Calculated properties

r2SCAN ΔSCF predicts that N incorporated on the O sublattice adjacent to a H interstitial defect (N_O–H_i) in cuprite (Cu2O) (charge 0, atom: Cu with 1 N at 1.87 Å and 1 O at 1.88 Å, 1.9 Å from the defect) (remark: such values missed their lab check, which had only other elements) has a Cu 2p XPS chemical shift relative to the defect-free host of 0.14 eV, an initial-state contribution to the Cu 2p core-level shift relative to the perfect crystal of 0.13 eV and a final-state contribution to the Cu 2p core-level shift relative to the perfect crystal of 0.01 eV.
ωB97M-V//ωB97X-D3(BJ) gives the gas-phase dissociation c-C4F7⁺ → c-C4F6 + F⁺ (parent molecule: heptafluorocyclobutyl radical) (remark: not checked against measurements) a 0 K dissociation energy of 9.66 eV.
HSE06 on r2SCAN+rVV10 geometries predicts that a freestanding Hf0.5Zr0.5O2 membrane with (010) faces and 6 cation layers, derived from the centrosymmetric Pbcn polymorph (indexed on a 4.9 × 5.7 × 5.2 Å cell, Hf and Zr in alternate planes, with 1 H2O taken up on each face per 26 Å² cell) (remark: the same calculation in r2SCAN+rVV10 missed its lab check; it may have no barrier to the lower form; only metastable) has a surface energy (mean of both faces, relative to the crystal and free H2O at 0 K) of 0.6 J m-2 and an average adsorption energy E_ads per H2O molecule, referenced to the clean slab (negative if favourable) of -1.215 eV.
RPBE//PBE0-D3(BJ) gives the gas-phase reaction SiH2(CH3)2 → SiH(CH3)2 + H (remark: not checked against measurements) a molar reaction enthalpy at 298 K of 358.5 kJ mol⁻¹.
DD-r2SCAN gives Ir incorporated on the Hf sublattice (Ir_Hf) in monoclinic HfO2 (net spin 1 μB at charge -2 and 0 μB at charge -3) (remark: one charge is never the lowest (negative U); the host also self-traps holes; such values missed their lab check) a vertical transition energy for radiative hole capture, initial charge state -3 of 3.72 eV and an E_opt (vertical), hole photoionization to the valence band from charge -2 of 5.77 eV.
RPBE predicts that a single Ti adatom on the Ni(111) surface (remark: the same calculation in r2SCAN+rVV10 missed its lab check on metal adatoms) has an E_ad, free-atom reference (negative for exothermic adsorption) of -4.891 eV.
RPBE predicts that O diffusion along the Σ9 (221)[1-10] symmetric tilt grain boundary in fcc Rh (remark: the same calculation in r2SCAN missed its lab check) has a diffusion activation energy along [1-10], including any defect formation of 0.17 eV, a diffusion activation energy along [11-4], including any defect formation of 1.38 eV, a change in diffusion activation energy from bulk to boundary (direction of lowest activation energy) of -1.16 eV and a Q_gb − Q_v + E_seg (minimum over directions, E_seg < 0 for segregation) of -2.12 eV.
r2SCAN+rVV10//rev-vdW-DF2 gives the reaction Ir(EtCp)(chd)(g) + 9/2 H2(g) → Ir(s) + 13/2 C2H4(g) (chd: 1,3-cyclohexadiene) (remark: this method missed its lab check, putting depositions too far uphill) a reaction energy from total electronic energies of 1.11 eV, a Gibbs reaction energy at 200 °C, all gases at 1 bar each of -0.22 eV, a Gibbs reaction energy at 300 °C, all gases at 1 bar each of -0.58 eV and a Gibbs reaction energy at 400 °C, all gases at 1 bar each of -0.92 eV.
HSE06-D3//r2SCAN+rVV10 predicts that Me3Ga on the clean (10-10) face of GaN (coverage 1.01 per nm², reacted: split into GaCH3 (on Ga and N) and 2 × CH3 (on Ga), 2 Ga-C bonds opened) (remark: not checked against measurements; other products may be lower) has an adsorption energy with surface reaction, referenced to the gas-phase molecule (exothermic negative) of -2.82 eV.
DFT-HSE06 gives wurtzite AlN with 4.17% Zn and 4.17% Ge on the cation sublattice (stress-free, one quasi-random Al44Zn2Ge2N48 cell, single domain) (remark: not checked against measurements) an elastic stiffness constant C11 of 398 GPa, an elastic stiffness constant C12 of 139 GPa, an elastic stiffness constant C13 of 108 GPa, an elastic stiffness constant C33 of 381 GPa and an elastic stiffness constant C44 of 119 GPa.
ωB97M-V//ωB97X-D3(BJ) gives gaseous HfH (name: hafnium monohydride) (remark: not checked against measurements; includes a large, rough spin-orbit shift; spin-contaminated) an IE_v of 6.85 eV and an adiabatic ionization energy (AIE) of 6.77 eV.
CCSD(T)//ωB97X-D3(BJ) gives the gas-phase dissociation Hf(vinyl)Cl3 → HfCl3 + C2H3 (remark: not checked against measurements) a BDE at 0 K of 3.71 eV.